Formula  Symmetry  Method  Remark  Highest-frequency Γ mode without LO–TO splitting [1/cm]
In₃Sc₂B₂N₇  I4mm, No. 107  PET-OMat-S (machine-learned potential)  without LO-TO splitting  1097
CdZnAg₂Pd₄  P4/mmm, No. 123  PET-MAD-S 1.6 (machine-learned potential)  without LO-TO splitting  206